formula & symmetry & system & functional & remark & result \\
\hline
trigonal HfNb₃V₂N₆ & P3m1, trigonal & neutral missing N atom (site 1 of 6), 48-atom cell, μi = μi(pure element) & HSE & doubtful: it includes the strain energy of another functional's geometry & formation energy 2.58 eV \\
tetragonal Ca₂CuZn₄Ge₃ & P4̄m2, tetragonal & neutral native Cu interstitial, calculated in a cell of 30 atoms & GGA-PBEsol & - & density of states within about 0.4 eV of the Fermi level 0.243 states/eV per atom \\